Simulation summary

MACE-MPA-0 (machine-learned potential) predicts that fcc Sb has an elastic constant C11 of 56.57 GPa, an elastic constant C12 of 71.78 GPa and an elastic constant C44 of 17.67 GPa.

PBEsol predicts that SrClI (F-43m) (remark: doubtful: the cell is unstable against strain in DFT) has an elastic constant C11 of 55.57 GPa, an elastic constant C12 of 16.00 GPa and an elastic constant C44 of -8.10 GPa.

PBE gives tetragonal Ga2O2Se (I4/mmm) (remark: doubtful: the cell is unstable against strain in DFT) an elastic constant C11 of 156.1 GPa, an elastic constant C12 of 146.8 GPa, an elastic constant C13 of 31.93 GPa, an elastic constant C33 of 121.4 GPa and an elastic constant C44 of -62.11 GPa.

PET-OMat-S (machine-learned potential) predicts that cubic Ni3Pd (Fm-3m) has an elastic constant C11 of 143.3 GPa, an elastic constant C12 of 203.5 GPa and an elastic constant C44 of 116.7 GPa.